{"compound": "orthorhombic ordered In0.5Ga0.5P0.75As0.25", "space_group": "Fmm2", "system": "neutral As self-interstitial (As(i)), 32-atom host supercell, chemical potentials taken from the elemental phases", "method": "r²SCAN", "defect formation energy [eV]": 3.03}
{"compound": "orthorhombic ordered CdSe0.4Te0.6", "space_group": "Imm2", "system": "neutral Te on the Se site (Te(Se)), 30-atom host supercell, chemical potentials taken from the elemental phases", "method": "HSE", "defect formation energy [eV]": 0.33}
{"compound": "Ti5Pt4NiGe5", "space_group": "Cm", "system": "neutral Ni-on-Ge antisite (site 1 of 5), 45-atom cell, from the pure elements", "method": "PET-OMat-S (machine-learned potential)", "defect formation energy [eV]": 2.34}
{"compound": "tetragonal TiTa5Pt2", "space_group": "P-4m2", "system": "neutral vacancy on the Pt sublattice (V(Pt)), 32-atom host supercell, chemical potentials taken from the elemental phases", "method": "GGA-PBEsol", "defect formation energy [eV]": 5.51}
{"compound": "rhombohedral ordered Mg1.5Zn1.5La", "space_group": "R3m", "system": "neutral La on the Mg site (La(Mg)) (next to 4 La, 4 Mg and 6 Zn), 32-atom host supercell, chemical potentials taken from the elemental phases", "method": "r²SCAN", "defect formation energy [eV]": 1.06}
{"compound": "monoclinic PtSeTe", "space_group": "C2/m", "system": "neutral Te on the Se site (Te(Se)) (site 2 of 2), 36-atom host supercell, chemical potentials taken from the elemental phases", "method": "r2SCAN+D3(BJ)", "defect formation energy [eV]": 0.01}
{"compound": "rhombohedral MnRuFeGa", "space_group": "R3m", "system": "neutral vacancy on the Ga sublattice (V(Ga)), 32-atom host supercell, chemical potentials taken from the elemental phases", "method": "SevenNet-l3i5 (machine-learned potential)", "defect formation energy [eV]": 1.82}
{"compound": "TiIrCuAl6", "space_group": "P4mm", "system": "neutral Ti-on-Ir antisite, 36-atom cell, from the pure elements", "method": "PET-OMAD-S (machine-learned potential)", "defect formation energy [eV]": 2.89}